When CuAu-ordered InGaSb2 in P-4m2 (+0.5% biaxial strain in the (001) plane) is calculated with PBE+D3(BJ), the energy relative to the unstrained cell is 0.290 meV/atom and the mean in-plane stress, positive in tension is 0.314 GPa.
We ran DFT (PBEsol) on a sheet of InSe (-1.6% uniaxial strain in its plane, at right angles to a shortest lattice vector) and found that its energy relative to the unstrained cell is 1.517 meV/atom and its uniaxial stress, positive in tension is -0.830 N/m.
When SnGe3Te4 in C2/m (-1.2% uniaxial strain along [100]) is calculated with r2SCAN meta-GGA, the energy relative to the unstrained cell is 0.918 meV/atom and the uniaxial stress, positive in tension is -0.813 GPa.
When GeSi3 in P3m1 (+2% biaxial strain in the (10-10) plane, other dimensions held) is calculated with Tersoff (force field), the energy relative to the unstrained cell is 10.90 meV/atom and the mean in-plane stress, positive in tension is 4.064 GPa.